Simulation summary

We ran r²SCAN on a (0 0 1)-oriented surface of InAs in Pa-3 (11.3 Å thick film) and found that its γ_surf is 0.46 J m⁻². Experimentally, InAs (F-43m) has a surface energy of 0.43 J/m² (single crystal, (110) face, indentation).

When a (0 0 1)-oriented surface of orthorhombic NiTiSi (7.0 Å thick film) is calculated with GGA-PBEsol, the density of states N(E) averaged over approximately E_F ± 0.2 eV is 1.026 states/eV per atom.

We ran GGA-PBEsol on a (1 1 0)-oriented surface of chalcopyrite InLiSe2 (6.3 Å thick film) and found that its conduction band minimum below the vacuum level is 3.93 eV.

When a Cl atom occupying a Se lattice site (site 1 of 3) in Bi2Y2Se3Te3 in P1 (1 out of 9) is calculated with HSE06 (remark: doubtful), the total spin moment m_s of the cell is 0.000 Bohr magnetons and the maximum atom-resolved spin moment is 0.000 Bohr magnetons.

When Ti3MoN2 in Imm2 is calculated with GGA-PBE, the cell volume per atom is 12.6 Å³ per atom.

When a Hg atom occupying an Al lattice site (next to 3 Ag, 6 Al and 3 Cu) in Al2Cu2Ag in R3m (1 out of 14) is calculated with SevenNet-0 (machine-learned potential), the energy of substitution is 0.57 eV.

We ran GGA-PBEsol on neutral B in an interstitial position in Ru4NbTaTi2 in P4/mmm (calculated in a cell of 32 atoms) and found that its largest displacement of a host atom is 0.406 Å.

We ran PET-OMat-S+D3(BJ) (machine-learned potential) on BaSrS3 in I41md and found that its cell volume per atom is 27.1 Å³ per atom.

We ran GGA-PBE on Bi substituting for Ca in CaMgF4 in P4/mmm (1 in 4) and found that its a-axis length is 3.712 Å, its c is 5.519 Å, its average bond length at the dopant site (8 nearest neighbors) is 2.492 Å and its volume change per atom is 4.098 %.

When a neutral vacancy on the Sn sublattice in Sn3CuZr5 in P6_3/mcm (calculated in a cell of 36 atoms) is calculated with GGA-PBE, the density of states N(E) averaged over approximately E_F ± 0.4 eV is 0.899 states/eV per atom.

When BaCaZrHfO6 in F-43m is calculated with GGA-PBEsol (remark: doubtful: the cell and its end members may not have kept one structure), the enthalpy of mixing ΔH_mix from the Fm-3m end members Ba2ZrHfO6 and Ca2ZrHfO6 is 6.059 meV atom⁻¹.

When the (100) surface of SrZrO3 in Pnma (8.7 Å film) is calculated with rigid-ion Morse (force field), the γ_surf is 1.87 J m⁻².

We ran LDA on a (11-20)-oriented surface of InBP2 in P3m1 (7.2 Å thick film) and found that its ionization energy is 5.07 eV.

When a (11-20)-oriented surface of RuMo in P-6m2 (6.8 Å thick film) is calculated with GGA-PBEsol, the γ_surf is 3.05 J m⁻².

When HInO2 in Pmn2_1 is calculated with GGA-PBE (remark: doubtful: it includes the strain energy of another functional's geometry), the enthalpy of formation is -1.38 eV atom⁻¹.

When Y2ScAl5N8 in P1 is calculated with LDA, the cell volume per atom is 10.2 Å³ per atom.

We ran GGA-PBE on the (110) surface of Na2LiGaAs2 in Cmce (9.2 Å film) and found that its nearest-neighbor distance averaged over all atoms is 2.666 Å, its film thickness (nucleus to nucleus) is 7.532 Å and its shortest interatomic contact is 2.374 Å.

When an Al atom occupying a Zn lattice site in ZnCuO2 in P-4m2 (1 out of 8) is calculated with GGA-PBE, the energy of substitution is -4.33 eV.

We ran GGA-PBE on a Te atom occupying an I lattice site (next to 2 Cd) in MgCdBr2I2 in Pmm2 (1 out of 8) (remark: doubtful: it includes the strain energy of another functional's geometry) and found that its energy of substitution is 1.62 eV.

We ran r2SCAN+D3(BJ) on Bi substituting for Te (site 2 of 2) in SnSTe in P3m1 (1 in 8) and found that its a-axis length is 3.893 Å, its c is 12.66 Å, its average bond length at the dopant site (3 nearest neighbors) is 2.932 Å and its volume change per atom is 1.340 %.

When ordered LaMg0.5Zn0.5 in P4/mmm is calculated with GGA-PBEsol, the density of states N(E) averaged over approximately E_F ± 0.4 eV is 0.991 states/eV per atom.

We ran rev-vdW-DF2 on an In atom occupying a Ta lattice site in SnTaSe4 in P-3m1 (1 out of 4) and found that its energy of substitution is 0.78 eV.

We ran GGA-PBEsol on neutral interstitial C in Nb4TiCN4 in C2/m (calculated in a cell of 30 atoms) and found that its density of states N(E) averaged over approximately E_F ± 0.4 eV is 0.380 states/eV per atom.

When a Sb atom occupying a Ge lattice site in rhombohedral GeTe (6.25% Sb substitution) is calculated with GGA-PBE, the a-axis length is 4.237 Å, the c is 10.96 Å, the average bond length at the dopant site (3 nearest neighbors) is 3.069 Å and the volume change per atom is 0.818 %.